Calculated properties

Ta7Co6 (R-3m) by r2SCAN (remark: the magnetic order is undecided) → net magnetic moment μ 0.08 μ_B/atom
La3Tl (Pm-3m) by r2SCAN → bulk modulus K 36 GPa
2H-CuScO2 (P63/mmc) by r²SCAN+U+rVV10 → bulk modulus K 151 GPa
Ti5C3Se2 (R-3m) by r2SCAN → average volume per atom 12.7 Å³/atom